Simulation summary

- antipolar orthorhombic (Pbca) HfO$_2$ doped with 9.38 cat.% Mn, charge-compensated by oxygen vacancies on 4.69% of the O sites, fully relaxed, single Hf$_{29}$Mn$_3$O$_{61}$ SQS: r2SCAN+rVV10 mean Bader charge of Mn 1.52 e, mean Bader charge of Hf 2.72 e, mean Bader charge of O -1.37 e